Calculated properties

AgAu2PdSn6 [P21/c] by r2SCAN => plasma frequency 4.19 eV, rms Fermi velocity 6.22 ×10⁵ m/s, resistivity times mean free path 18.9 ×10⁻¹⁶ Ω m², lowest plasma frequency 4.08 eV, highest plasma frequency 4.35 eV, resistivity times mean free path along best axis 17.3 ×10⁻¹⁶ Ω m²
Y2PdAl [P4/mmm] by r2SCAN => energy of formation -0.66 eV/atom
PdPtSb [P4/nmm] by r2SCAN => unscreened plasma energy of free electrons 4.94 eV, least unscreened plasma energy over polarisations 4.89 eV, lowest plasmon 14.27 eV, plasmonic quality −ε1/ε2 at 633 nm 0.23, sunlight absorbed by an opaque piece 41 %, daylight through a 10 nm film 31 %
Al3GaIr4 [P4/mmm] by r2SCAN => resistivity times mean free path along worst axis 24.3 ×10⁻¹⁶ Ω m²
C12H13N7O3 [P-1] by r2SCAN+rVV10 => distance to the next valence band 0.02 eV
Ca2Ir3RhSn4 [P-4m2] by r2SCAN => mean Bader charge (Ca) 1.47 e, mean Bader charge (Rh) -0.71 e, mean Bader charge (Ir) -1.42 e, mean Bader charge (Sn) 0.50 e
H8MgSr3 [P63mc] by r2SCAN => mean Bader charge (Sr) 1.47 e, mean Bader charge (Mg) 1.69 e, mean Bader charge (H) -0.76 e
Ca2ZnPtO6 [P21/c] by HSE06 => sizes of the largest moments within atomic spheres (Pt) 0.64 μB, sizes of the largest moments within atomic spheres (O) 0.19 μB